First-principles data

| formula | symmetry | experimental value | functional | PBEsol refractive index | PBEsol birefringence |
|---|---|---|---|---|---|
| Cu3NbSe2S2 | Cmm2 | - | PBEsol, on the structure from r2SCAN+rVV10, of the electrons alone, at long wavelengths | 2.711 | 0.042 |
| In2S3 | R-3c | In2S3 (γ, P-3m1): refractive index = 2.84 (300 K, Sb-doped) | PBEsol, on the structure from r2SCAN+rVV10, of the electrons alone, at long wavelengths | 3.090 | 0.017 |
| Ba(IO3)2 | Cm | - | PBEsol, on the structure from optB86b-vdW, of the electrons alone | 1.944 | 0.167 |
| NiSi3P4 | I-42m, no. 121 | - | PBEsol, on the structure from r2SCAN, of the electrons alone, at long wavelengths | 4.322 | 0.118 |